Calculated properties

When an isolated H2S molecule on a freestanding monolayer of hexagonal BN with a four-atom nanopore (one nitrogen atom and its three neighbors missing) whose 6 rim atoms are replaced by oxygen is calculated with rev-vdW-DF2 on r2SCAN+rVV10 geometries (remark: r2SCAN+rVV10 missed its lab check on the few such cases measured; partly strain, at r2SCAN+rVV10's lattice constant), the transition-state energy ETS for crossing the membrane, relative to the free gas is 2.18 eV and the penetration barrier relative to the physisorption minimum is 2.48 eV.
When one CO molecule interacting with a free-standing graphene sheet with a ring hexavacancy whose 6 edge atoms are each bonded to one H atom is calculated with RPBE-D3(0) on r2SCAN+rVV10 geometries (remark: r2SCAN+rVV10 missed its lab check on the few such cases measured; partly strain, at r2SCAN+rVV10's lattice constant), the transition-state energy ETS for crossing the membrane, relative to the free gas is 1.53 eV and the penetration barrier relative to the physisorption minimum is 1.72 eV.
We ran rev-vdW-DF2 on r2SCAN+rVV10 geometries on one Ar atom on free-standing graphene with a 21.8° tilt boundary of pentagons and heptagons (remark: r2SCAN+rVV10 missed its lab check on the few such cases measured; bonds of the sheet break open; partly strain, at r2SCAN+rVV10's lattice constant) and found that its transition-state energy ETS for crossing the membrane, relative to the free gas is 14.55 eV and its penetration barrier relative to the physisorption minimum is 14.65 eV.
We ran RPBE-D3(0) on r2SCAN+rVV10 geometries on one Ne atom on free-standing monolayer 1H-MoS2 with one Mo vacancy (remark: r2SCAN+rVV10 missed its lab check on the few such cases measured; partly strain, at r2SCAN+rVV10's lattice constant) and found that its transition-state energy ETS for crossing the membrane, relative to the free gas is 2.68 eV, its penetration barrier relative to the physisorption minimum is 2.72 eV and its energy barrier from the in-pore well to the highest point of the permeation path is 0.72 eV.